DFT results

Crystal  Space group  Case  Functional  Largest local d moment surviving at long times in the paramagnet [Bohr magnetons]  Largest unscreened (instantaneous) d-shell local moment [Bohr magnetons]  Quasiparticle mass enhancement factor m*/mb
tetragonal NiSi2 (nickel disilicide)  I4/mcm, no. 140  with the lattice vectors of NiAl2  PBEsol+DMFT  0.031  0.990  1.103